Computed values

Compound & Symmetry & Case & Theory & Remark & Result \\
\hline
BaIr2O6 (10-11) surface & R3 & - & RPBE & - & chlorine adsorption energy calculated with the RPBE functional -0.68 eV \\
FeIrAl2 (111) surface & P4/mmm & - & RPBE & - & chlorine adsorption energy calculated with the RPBE functional -0.797 eV \\
La6TaO12 (21-31) surface & R-3 & - & RPBE & - & chlorine adsorption energy calculated with the RPBE functional -0.31 eV \\
Heusler Ru2TiGa (110) surface & - & slab: large & RPBE & - & chlorine adsorption energy calculated with the RPBE functional -1.56 eV; E_ads of OH (RPBE) -0.65 eV; ΔE_Cl* − ΔE_OH* from RPBE -0.906 eV \\
LaAl2Si2 & P-3m1 & (10-11) surface & RPBE & - & chlorine adsorption energy calculated with the RPBE functional -1.716 eV \\
Mg4In5Ga (201) surface & P-1 & - & RPBE & relaxed again to a volume 8% larger than its try's & chlorine adsorption energy calculated with the RPBE functional -1.47 eV \\
Y3Mg2Cd (10-12) surface & P-3m1 & - & RPBE & - & chlorine adsorption energy calculated with the RPBE functional -2.64 eV \\
LaCu4Al2 & Pnma & slab: large & RPBE & - & chlorine adsorption energy calculated with the RPBE functional -1.823 eV \\